1. α-cristobalite SiO2(101) with 4.9 single silanols per nm², band of the antisymmetric C-H stretch of CH3 bonded to Si (4 modes per cell) at the reacting site after the step O-H* + SiMe3(NEt2) → O-SiMe2(NEt2)* + CH4, 1.6 nm² cell: DFT-PBEsol (remark: the product may have lower forms) average length of the stretching bonds 1.103 Å